First-principles data

compound  space group  system  functional  heat of formation [eV per atom]
Al2Pt2Co2TiTa  P2/m  superlattice, 2/2 stacking  MACE-MPA-0 (machine-learned potential)  -0.6